DFT results

GFN1-xTB (tight binding) predicts that SnSi4Ge5 (I-4m2) (+1.5% biaxial strain in the (001) plane) (remark: doubtful: the gap is so narrow that the bands may be inverted) has an electron effective mass m* of 0.22 mₑ.

SevenNet-l3i5 (machine-learned potential) predicts that Zn4AlVO8 (P2/m, No. 10) has a mean atomic volume of 10.6 Å³/atom.